Fe3Ni2 [P4/mmm] | r²SCAN | lowest E_f (antisite pair) 0.35 eV
Ir₃Ge₂ [Cmcm] | r²SCAN | lowest E_f (antisite pair) 2.99 eV
CoNi₆Al [P4/mmm] | r²SCAN | lowest E_f (antisite pair) 0.14 eV
NiIr3 [I4/mmm] | r2SCAN+rVV10 | lowest E_f (antisite pair) -0.07 eV